Simulation summary

Ge1 Pd6 Si2 (P-62m), ε_biax = +1% in the (0001) plane / PBEsol (remark: doubtful) / E_strained − E_unstrained 0.917 meV/atom